Calculated properties

compound & symmetry & system & method & remark & isotropic hyperfine coupling constant of ¹⁷⁷Hf [MHz] & axial part (A∥ − A$_{iso}$)/2 of the ¹⁷⁷Hf hyperfine tensor [MHz] \\
\hline
monoclinic HfO2 & P21/c & vanadium (V, which isn't a vacancy) on Hf's site, charge 0, spin 1/2, about C1 symmetry, nucleus: Hf with 7 O at 2.03 to 2.26 Å, 3.19 Å from the atom with the most spin & r2SCAN on HSE06 geometries & hardly checked against measurements for such a metal; the isotropic part lacks core polarization & 9.15 & 0.36 \\
ordered Hf$_{0.5}$Zr$_{0.5}$O$_2$ & Pc, no. 7 & F on the O site next to Sr on the Hf site, polar orthorhombic phase, Hf and Zr in alternate (001) planes, charge 0, spin 1/2, on the O site with 2 Hf and 1 Zr at a mean 2.11 Å, about C1 symmetry, nucleus: Hf with 7 O at 2.09 to 2.19 Å, 2.12 Å from the atom with the most spin & DFT-HSE06 & this charge is never the stable one; the defect's images may have set the spin's place; the isotropic part lacks core polarization & -14.7 & -0.46 \\